{"compound": "diamond cubic silicon", "system": "native silicon interstitial (Si_i), total magnetic moment 0 μB for q = +2 and 1 μB for q = +1", "method": "HISS", "remark": "one charge is never the lowest (negative U); from an extrapolated curve; such values missed their lab check", "relaxation energy (charge +1, from the geometry of charge +2) [eV]": 0.30, "Huang Rhys factor (charge +1, from the geometry of charge +2)": 14}
{"compound": "4H-silicon carbide", "space_group": "P6_3mc", "system": "magnesium–silicon complex (Mg_Si–Si_C), on the quasi-cubic site of C and the quasi-cubic site of Si, net spin 1 μB at charge -1 and 0 μB at charge -2", "method": "r²SCAN", "remark": "the pair isn't bound at some charges; such values missed their lab check", "relaxation energy (charge -1, from the geometry of charge -2) [eV]": 0.30, "Huang Rhys factor (charge -1, from the geometry of charge -2)": 4.6, "effective phonon energy (charge -1, along the -1/-2 configuration coordinate) [meV]": 55, "relaxation energy (charge -2, from the geometry of charge -1) [eV]": 0.30, "Huang Rhys factor (charge -2, from the geometry of charge -1)": 4.5, "effective phonon energy (charge -2, along the -1/-2 configuration coordinate) [meV]": 57}
{"compound": "monoclinic hafnium oxide", "system": "indium–niobium complex (In_Hf–Nb_Hf), total magnetic moment 1 μB for q = +1 and 0 μB for q = 0", "method": "HISS", "remark": "from an extrapolated curve; such values missed their lab check", "relaxation energy (charge +1, from the geometry of charge 0) [eV]": 1.36, "Huang Rhys factor (charge +1, from the geometry of charge 0)": 42}